Calculated properties

Calculations on the reaction O-H* + HfCp(OMe)3 → O-Hf(C5H5)(OMe)2* + MeOH (HfCp(OMe)3 = (cyclopentadienyl)trimethoxohafnium) on amorphous SiO2 with a methylated surface, used as a model of SiOCH, having 2.8 Si-CH3 and 1.4 OH per square nanometer (slab cell with a surface area of 1.45 nm²) with optB88-vdW//r2SCAN+rVV10 (remark: r2SCAN+rVV10 missed its lab check on barriers; one patch of a glass that a learned potential made; the slab may have a lower form) yield a ΔE‡ (from the adsorbed state) of 0.23 eV and an apparent activation energy relative to the separated reactants of -1.01 eV.
With DFT (LDA), we obtain for the perovskite modification of GdScO3 (monodomain P21/m phase under 0% (001) epitaxial strain, pseudocubic axes chosen so that a ≤ b, 0 K, lattice vectors fixed) (remark: not checked against measurements; functionals give different space groups) a smallest eigenvalue of the static dielectric tensor of 21.1, a middle eigenvalue of the static dielectric tensor of 24.7 and a maximum static dielectric eigenvalue ε_max of 26.1.
With r2SCAN+rVV10, we obtain for the reaction AlBr2* + F* + HBr(g) → AlBr3* + HF(g) at a top Al atom (originally bonded to 2 O and 2 F) on non-crystalline Al2O3 with 7.2 F atoms per square nanometre (A = 1.11 nm² per surface cell) (remark: not checked against measurements; a state may be metastable; one patch of a glass that a learned potential made; the surface is metastable, as it has a lower form) a reaction energy of the ligand's uptake of 1.46 eV.
With rev-vdW-DF2 on r2SCAN+rVV10 geometries, we obtain for one Pt atom on a free-standing trigonal-prismatic (1H) MoS2 monolayer missing two adjacent S atoms from its upper face (remark: the same calculation in r2SCAN+rVV10 missed its lab check) a binding strength at the deepest site, measured from the isolated atom (positive if bound) of 5.68 eV, a penetration transition-state energy vs. free atom of -1.42 eV, a most favourable site energy, adatom on the perfect sheet taken as zero of -2.59 eV and an energy difference between the penetration transition state and an adatom on the pristine sheet, positive if the transition state is higher of 1.66 eV.
With r2SCAN+rVV10, we obtain for wurtzite AlN with 25% Zn and 25% Zr on the cation sublattice (cell and ions relaxed to zero stress, single Al24Zn12Zr12N48 SQS cell) a c-axis longitudinal speed of sound under open-circuit conditions of 7.40 km/s.
Calculations on Si (Fd-3m) with Ge on 0.781% of the Si sites (3.9×10²⁰ cm⁻³) (periodic array of neutral dopants, at the undoped r2SCAN lattice, no spin-orbit coupling) with DFT-r2SCAN (remark: the same calculation in HSE06 missed its lab check) yield a computed E_g(doped) − E_g(undoped), taken between host-like band edges of -0.003 eV.
Calculations on a single gas-phase pair of neutral H and Li atoms (state: lowest found, energy reference: free atoms) with scalar-relativistic r2SCAN (remark: not checked against measurements) yield an interatomic potential at 1.2 Å of -1.548 eV.
Calculations on carbon in an interstitial position in baddeleyite (zirconium oxide) (lowest formation energy configuration for each q) with DFT-r2SCAN (remark: not checked against measurements) yield a defect relaxation volume in charge state +2 at E_F = E_VBM of 4.7 Å3, a relaxation volume (charge state +2, electron reservoir at the CBM) of 5.0 Å3, a strain derivative of the defect formation energy, dE_f/dε, for biaxial tension in the (001) plane, q = +2, E_F at the VBM of -108 meV/% and a dE^f/dε under [100] uniaxial tension, charge state +2, E_F = E_V of 11 meV/%.
With transition-state theory on RPBE with PBEsol's prefactor, we obtain for a lone Pt adatom at a B-type step edge on the Pt(111) surface (remark: the same calculation in r2SCAN+rVV10 missed its lab check on barriers; the program warned about an electronic state) a downhill hop rate across the step edge, per path, 25 °C of 170 s⁻¹, a downhill hop rate across the step edge, per path, 100 °C of 18000 s⁻¹, a downhill hop rate across the step edge, per path, 250 °C of 3.6e+06 s⁻¹ and a downhill hop rate across the step edge, per path, 400 °C of 6.9e+07 s⁻¹.
Calculations on O-vacancy defect in an a-In-Ga-O film composition of In:Ga = 3:1 (atomic) (S2 (180-atom structural model)) with DFT-HSE06 (remark: a learned potential made the glass; not checked against measurements; the RPA puts such levels lower in energy) yield an E_C − ε(+2/0) with each charge state at its lowest-energy site of -0.56 eV.
Calculations on the reaction Zn(C2H5)(hfac)* → Zn(hfac)* + C2H5* on Ir(111) (hfac: hexafluoroacetylacetonate) with RPBE//rev-vdW-DF2 yield a transition-state energy referenced to the vapor-phase reactant of 0.22 eV.
With r2SCAN+rVV10, we obtain for the reaction HfCl4 → HfCl3* + Cl* (dissociative adsorption) on bare hexagonal La2O3(0001) (1.20 nm² cell) (remark: the saddle may be that of another motion) a d(Hf–O) at the TS (bond formed) of 1.86 angstrom, a d(Cl–La) at the TS (bond formed) of 3.00 angstrom, a d(Hf–Cl) at the TS (bond cleaved) of 4.01 angstrom and a lower-bound estimate of the transition structure's imaginary frequency of 24 1/cm.